W_5 on hydroxylated α-Al2O3(0001) (15.3 bridging OH nm⁻²), unreacted adsorbed state
functional: PBEsol
remark: the same calculation in r2SCAN+rVV10 missed its lab check; may include a change of the surface itself; rests on an intact structure that is metastable against reacting with the surface
energy of the heaped or upright form less the flat-lying form: -4.39 eV

adsorbed Si2H6 on Ru(0001) with preadsorbed O at 11.8 atoms/nm², periodic surface cell of 1.02 square nanometres
functional: rev-vdW-DF2
remark: this method missed its lab check on clean surfaces; it may split as it lands
energy of adsorption (negative = exothermic): -0.55 eV

clean AlAs(110), band of the bend of AsH bonded to three Al (the lower in wavenumber of 2 such; one mode per cell) at the reacting site after the step AsH2C(CH3)3(g) → AsHC(CH3)3* + H* (at two bonded surface atoms (bare Al and bare As)), slab model with a cell area of 1.4 nm²
functional: PBEsol
remark: not checked against measurements; the product may have lower forms
IR band intensity per simulation cell (electric field along the surface normal): 0.0 km/mol

the aqueous cleavage of the W-O bond of WO2(OH)-OWO2OH (a cluster model of WO3) by HBr, 3 further explicit waters, etchant at 1 mol/L, its parts already together, a path on which the metal first binds the new group
functional: ωB97M-V/SMD//B3LYP-D4
remark: this method missed its lab check; the metal has fewer neighbors than in many solids, so may react far more easily than its film; the metal may hold too few waters; ωB97M-V's barriers on metals are below measured ones; forms with a further bridge, which can be much lower, were left out
overall free-energy barrier ΔG‡ (25 °C, largest climb from the reactants or any earlier minimum): 43.3 kJ mol⁻¹
log10 k (Eyring, per bond, k in s⁻¹, 25 °C, 1 M preassociated etchant): 5.2

low-k organosilicate glass (SiCOH) with a 1:3 CH3:Si ratio (Si30C10O55H30 supercell), reaction Si-CH3 + H2 → Si-H + CH4 of one molecule with one Si-CH3 bond, single site chosen for a low-energy product: bond length 1.83 Å, Si under attack with 3 O and 1 C neighbors, departing C with 3 H and 1 Si neighbors and angles to the bond of 110°, 111° and 112°
functional: r2SCAN+rVV10
remark: barely checked against measurements; the glass is a bond-switching model; other bonds change too; probably about 0.2 eV too low, to judge by coupled cluster on molecules
saddle-point energy (isolated molecule + pristine glass taken as zero): 2.76 eV
ETS − E(lowest state of the molecule beside the bond): 2.54 eV

adsorbate-free Mo (110) facet, C atom (in C2H5; bonded to 3 H and C, and to Mo of the surface) of reacted GaEt3 (split into C4H10Ga (on Mo) and C2H5 (on Mo)), adsorbed at a surface density of 0.89 × 10¹⁴ per cm²
functional: r2SCAN+rVV10
remark: other products may be lower
minimum C–H bond length: 1.09 Å
d_max(C–H): 1.15 Å
length of the C–C bond: 1.52 Å
C(adsorbate)-Mo(surface) bond distance: 2.53 Å
z − z(top heavy atom of the adsorbate-free surface): 2.6 Å

an isolated pair of neutral Cr and Ni atoms, lowest electronic state found, positive if the Ni end is positive
functional: scalar-relativistic r2SCAN
μ at 0.25 Å separation: -0.55 D
μ at 0.3 Å separation: 0.41 D
μ at 0.35 Å separation: -1.77 D
μ at 0.4 Å separation: -2.87 D
μ at 0.45 Å separation: -2.40 D
μ at 0.5 Å separation: -2.58 D

fragmentation of gas-phase Ir(C2H4)(CO)⁺ to C2H4⁺ and neutral Ir(CO)
functional: ωB97M-V//ωB97X-D3(BJ)
remark: not checked against measurements
dissociation energy D_0: 4.14 eV